Ni-Ag-Sn compound Ni2AgSn [Ama2, orthorhombic] by hybrid DFT (HSE06) => computed energy gap 0.0 eV
Y2Sc2O (yttrium scandium oxide) [P4/mmm, tetragonal] by DFT (PBEsol) => E_f -1.2 eV/atom
InGa6P3As4 [R3m, rhombohedral] by hybrid DFT (HSE06) => computed energy gap 1.5 eV
Y5AgSe8 [I-4] by N12 => median optical transition energy E_med 3.964 eV
Ag2TiWO6 (silver titanium tungsten oxide) [R3, rhombohedral] by CHGNet 0.3.0+D3(BJ) (machine-learned potential) => Voigt–Reuss–Hill shear modulus 8.93 GPa, Young's modulus (Voigt–Reuss–Hill average) 25.92 GPa, single-crystal elastic constant C11 150.4 GPa, single-crystal elastic constant C12 96.73 GPa, single-crystal elastic constant C13 63.87 GPa, single-crystal elastic constant C33 89.04 GPa
Mn-Ni-Zn compound MnNiZn6 [I4/mmm, tetragonal] by PET-OMat-S (machine-learned potential) (remark: doubtful) => atomic volume 13 A^3/atom
Mg-Gd-Li compound Mg2GdLi [I4/mmm, tetragonal] by PBEsol+U => computed energy gap 0.0 eV
Mn3Al2B2 [Cmmm], no spin by vdW-DF-cx (remark: doubtful: it includes the strain energy of another functional's geometry) => energy relative to the FM-initialized state 50.69 meV per Mn atom
Co-Ag-Cu compound CoAg4Cu3 [Pm, monoclinic] by DFT (PBEsol) => atomic volume 14 A^3/atom
ScPd5As (scandium palladium arsenide) [P4/mmm, tetragonal] by SCAN+rVV10 => N(E) within ~0.2 eV of EF 0.223 states/eV per atom
V-Ni compound VNi3 [P6_3/mmc, hexagonal] by DFT (r2SCAN) => E_f -0.2 eV/atom
SrCF [C2/m] by DFT-LDA => computed energy gap 3.3 eV
YTaO4 [P-4m2], at 10 GPa by SevenNet-0 (machine-learned potential) => lowest zone-center optical phonon frequency (negative if imaginary) -51.83 cm⁻¹
ordered GeS0.25Te0.75 [R3m, rhombohedral] by hybrid DFT (HSE06) => E_f -0.1 eV/atom
ZrTaN2 (zirconium tantalum nitride) [Pmma, orthorhombic] by LAK => N(E) within ~0.2 eV of EF 0.400 states/eV per atom
Sn2Zr2S7Se [P3m1, trigonal] by HSE03 => computed energy gap 1.0 eV
Ta-Nb-Mo-Co compound TaNb2MoCo8 [P3m1, trigonal] by DFT (r2SCAN) => net spin moment 1.2 μ_B/atom
Ta-Pd-Cu compound TaPd2Cu [I4/mmm, tetragonal] by DFT (r2SCAN) => N(E) within ~0.2 eV of EF 0.490 states/eV per atom, average Fermi velocity 2.735 10⁵ m/s, Voigt–Reuss–Hill shear modulus 75.66 GPa, Young's modulus (Voigt–Reuss–Hill average) 203.5 GPa, single-crystal elastic constant C11 262.2 GPa, single-crystal elastic constant C12 210.8 GPa
Ba2IrZnSe6 (barium iridium zinc selenide) [Fm-3m, cubic] by WC => atomic volume 25 A^3/atom
GeSi7 [P-4m2] by DFT (PBEsol) => Debye temperature from elastic wave velocities 567.0 K
Mg2Mn2S3Se [R-3m, rhombohedral] by DFT (PBEsol) (remark: not the ground state) => net spin moment 1.2 μ_B/atom
CaSnF6 [Fm-3m] by DFT (r2SCAN) => atomic volume 19 A^3/atom
PbAg2AlSe4 [I222] by DFT-LDA (remark: doubtful: it includes the strain energy of another functional's geometry) => E_f -0.4 eV/atom
C26H10F2N4S2 [P-1] by HSE06+D3 => longest H–X distance (X = first-shell neighbor) 1.083 Å